Simulation summary

We ran HSE06 on luzonite AlGa3As4 [P-43m] (remark: doubtful: it includes the strain energy of another functional's geometry) and found that its energy of mixing ΔE_mix (reference states: GaAs and AlAs, both in space group F-43m) is 2.029 meV per atom.